Calculated properties

compound  theory  formation energy [eV/atom]  measured
beta-nickel sulphide  revPBE  -0.28  formation enthalpy -82 kJ/mol, or -0.425 eV/atom (millerite, 298.15 K)